Q: What does r2SCAN+rVV10 give for Zr2SrBaO6 in Imm2 (remark: doubtful: it includes the strain energy of another functional's geometry)?
A: The mixing energy relative to SrZrO3 and BaZrO3 in the Imma structure is 10.16 meV/atom.